DFT results

- α-cristobalite SiO2(101) with a single-silanol density of 4.9 nm⁻², band of the bend of SeH bonded to Hf (mixed with the torsion of OH bonded to Si; one mode per cell) at the reacting site after the step O-HfCl3* + H2Se → O-HfCl2(SeH)* + HCl (earlier: HfCl4 binds at O-H and loses Cl as HCl), 1.6 nm² per periodic cell: HSE06-D3(BJ) (remark: not checked against measurements; the product may have lower forms; less sure, as it couples to atoms that were held) infrared intensity (per cell, field normal to the surface) 0.9 km/mol